Simulation summary

When the As(Ga)× defect (next to 1 As and 3 P) in In5Ga2P6As (R3m, rhombohedral) (supercell size: 42 atoms, reference: pure elements) is calculated with DFT-LDA (remark: doubtful: it includes the strain energy of another functional's geometry), the ΔE_f is 1.8 eV.